ordered AlP0.2Sb0.8 (space group R3m), Al-site Cd (site 1 of 5), 1 in 20 by r2SCAN → lattice parameter along the a axis 4.270 Å, lattice constant c 52.75 Å, ⟨d_NN⟩ (dopant site, 4-fold coordination) 2.699 Å, relative variation of the volume per atom 0.706 %
Y2I2Cl (space group C2/m), Y-site Zr (next to 1 Cl), 1 in 12 by r²SCAN+D3(BJ) → lattice parameter along the a axis 17.25 Å, b 3.976 Å, lattice constant c 12.02 Å, mean separation between the doped site and its nearest neighbour (NN) 2.620 Å, relative variation of the volume per atom -0.891 %
La8Si5As (space group I-4) by r2SCAN → lattice parameter along the a axis 9.326 Å, lattice constant c 9.321 Å
CaRh2GeP (space group I4mm) by r2SCAN → lattice parameter along the a axis 4.056 Å, lattice constant c 10.20 Å, mass per unit volume 6.915 g/cm³, mean NN distance 2.529 Å, average distance between Rh and its 4 nearest neighbours 2.408 Å
NbMo2Se4Te2, Mo-site W (next to 6 Se) in a sheet, 1 in 6 by r2SCAN (remark: doubtful: the cells may differ in a second way, such as a distortion that only some of them made, so their differences needn't come from the stated change) → lattice parameter along the a axis 3.391 Å, b 17.93 Å, vertical height h between the lowest and highest atoms 3.950 Å, relative change in area per atom 0.823 %
SnPbSi6C4Ge4 (space group Amm2) by r2SCAN (remark: doubtful: the k-mesh, or the interpolation on it, may be too coarse) → lattice parameter along the a axis 6.434 Å, b 7.796 Å
L12 Au3Cu, Au-site Cr, 8.33% Cr by PBEsol → lattice parameter along the a axis 3.962 Å, ⟨d_NN⟩ (dopant site, 12-fold coordination) 2.773 Å, relative variation of the volume per atom -0.993 %
Sn2Bi10Se9O12 (space group Amm2), middle pair by r2SCAN → lattice parameter along the a axis 8.417 Å, b 11.81 Å, lattice constant c 13.03 Å, d_min(Sn–Sn) 4.209 Å
RbAuO (space group I4/mmm) by HSE06 → lattice parameter along the a axis 10.04 Å, lattice constant c 5.882 Å, mass per unit volume 6.683 g/cm³, mean NN distance 2.314 Å, average distance between Rb and its 4 nearest neighbours 2.922 Å
ordered Sn0.5Ge0.25Si0.25 (space group I212121), Si-site Sb, 12.5% Sb by r2SCAN → lattice parameter along the a axis 6.128 Å, b 6.137 Å, lattice constant c 12.13 Å, ⟨d_NN⟩ (dopant site, 4-fold coordination) 2.757 Å, relative variation of the volume per atom 2.769 %
Fe3GaSi2 (space group P6/mmm) by PBEsol → lattice parameter along the a axis 4.891 Å, lattice constant c 3.779 Å
scheelite CaWO4 by HSE06 → lattice parameter along the a axis 5.262 Å, lattice constant c 11.40 Å [observed: a = 5.242, c = 11.372 Å (scheelite, 298 K, X-ray diffraction)]